First-principles data

When InGaAlP3 [P3m1] is calculated with DFT (PBEsol), the computed minimum direct band gap is 0.897 eV.
We ran HSE06@PBE on Mg4S2SeTe [P3m1] (-4.5% biaxial strain in the (0001) plane) and found that its computed minimum direct band gap is 1.649 eV.
We ran DFT (PBEsol) on Li2La2Ti3O10 [I4/mmm] (+2% biaxial strain in the (110) plane, other dimensions held) and found that its computed minimum direct band gap is 2.148 eV. In experiments on unstrained Li2La2Ti3O10 (I4/mmm), the band gap is 3.64 eV (powder).
We ran RPBE on CsBiNb2O7 [P4/mmm] and found that its computed minimum direct band gap is 2.101 eV.
When YSc2In2N5 [Cm] is calculated with DFT (PBEsol), the computed minimum direct band gap is 1.323 eV.
When a free-standing 2D crystal of GaS (gallium(II) sulfide) is calculated with PBE0@PBE, the computed minimum direct band gap is 4.353 eV.
When CdSnO2 [P4mm] is calculated with r2SCAN meta-GGA, the computed minimum direct band gap is 1.279 eV.
We ran r2SCAN meta-GGA on Zn3Al2SnO8 [Cm] (on the lattice of Cd3Al2SnO8) and found that its computed minimum direct band gap is 1.803 eV.